Fe2Co3Si (space group P-3m1), (0001) surface; r2SCAN; specific surface energy 2.63 J/m²
Ta4CoC2 (space group Cmcm), (130) surface, no spin; r2SCAN; specific surface energy 2.41 J/m²
Zr3Ni3Sb4 (space group I-43d), (110) surface, no spin; r2SCAN; specific surface energy 1.34 J/m²
Ca7SnN6 (space group Ibam), (121) surface; r2SCAN; specific surface energy 1.10 J/m²
MnNi2As (space group Fm-3m), (111) facet; r2SCAN; specific surface energy 0.57 J/m²
ThFe2Ge2 (space group I4/mmm), (001) surface; r2SCAN; specific surface energy 1.42 J/m²
NdHf2N3 (space group P-3m1), (10-12) facet; r2SCAN; specific surface energy 1.46 J/m²
alpha-Ti (space group P63/mmc), (10-13) surface; r2SCAN; specific surface energy 2.20 J/m²; vs expt.: Ti (P63/mmc): mean surface energy = 1.7 J/m²